First-principles data

CdMgTe4Zn2 (I-42m) was studied in r²SCAN shifted to the HSE06 gap with spin–orbit coupling, where its calculated onset above band gap equals 0.15 eV, its onset of direct absorption at 10 per μm equals 3.05 eV, its direct absorption at 589 nm equals 0.75 per μm and its efficiency of an ideal solar cell 0.5 μm thick by direct absorption equals 19.5 %.

Tl3Th2PuTe6 (C2/m) was studied in r²SCAN+rVV10, where its volume equals 35.5 Å³ per atom.

CuGa2Al6 (Immm) was studied in r²SCAN, where its interband ε2 (0.5 eV) equals 31, its interband ε2 (0.75 eV) equals 20, its interband ε2 (1 eV) equals 12, its interband ε2 (1.25 eV) equals 15, its interband ε2 (1.5 eV) equals 25 and its interband ε2 (2 eV) equals 38.

Within r²SCAN+rVV10, CaLa3P4 (Pm-3m) is found to have a formation energy of -1.58 eV per atom.

Within r²SCAN+U, BiPtCr2O8 (Cmmm) is found to have a volume of 11.0 Å³ per atom.

Within r²SCAN+rVV10, Cs2Rb2CdAs2 (R-3m) is found to have a hole mass (in the ab plane) of 1.8 m_e and a hole mass (along c) of 1.2 m_e.

CrSnSe3 (R-3) was studied in r²SCAN+rVV10, where its field gradient Vzz (Se) equals 24.2 ×10²¹ V/m² and its field gradient's asymmetry (Se) equals 0.28.

Within r²SCAN, Ga3LaS7Sn (P2_1/c) is found to have an electron density of states mass of 4.4 m_e, an effective density of conduction states at 300 K of 2.3e+20 per cm³, a distance to the next conduction band of 0.00 eV, a hole mass of 5.2 m_e, a hole density of states mass of 4.4 m_e and an effective density of valence states at 300 K of 2.3e+20 per cm³.

AgIn3Sn (Fmmm) was studied in r²SCAN, where its nearest neighbours (Ag–In) equals 2.88 Å and its nearest neighbours (Sn–Sn) equals 3.06 Å.

Within r²SCAN+rVV10, C13H5F5O2 (P2_1) is found to have a mean Bader charge (C) of 0.39 e, a mean Bader charge (H) of 0.11 e, a mean Bader charge (O) of -1.16 e and a mean Bader charge (F) of -0.67 e.

Within r²SCAN+rVV10, C12H12BrNO5 (P2_1) is found to have a quadrupole coupling size (Br) of 554 MHz and a highest NQR line (Br) of 278 MHz.

Within r²SCAN+rVV10, PdSe2 (R-3m) is found to have an interband ε2 (0.5 eV) of 7.2, an interband ε2 (0.75 eV) of 8.7, an interband ε2 (1 eV) of 15, an interband ε2 (1.25 eV) of 29, an interband ε2 (1.5 eV) of 28 and an interband ε2 (2 eV) of 26.

Within r²SCAN+rVV10, InSb2Zn2 (P-3m1) is found to have a formation energy of -0.04 eV per atom.

Mg5Si3Sr2 (P4mm) was studied in r²SCAN, where its shear modulus equals 38.3 GPa, its Young's modulus equals 90.7 GPa, its Poisson ratio equals 0.18, its density equals 2.63 g/cm³, its hydrostatic bulk modulus equals 47.9 GPa and its universal anisotropy index equals 0.03.

Within r²SCAN+rVV10, Cl6Hg2In2Zr (C2/m) is found to have a volume of 29.1 Å³ per atom.

Within HSE06, MgMn2F6 (R-3) is found to have a calculated band gap of 5.03 eV.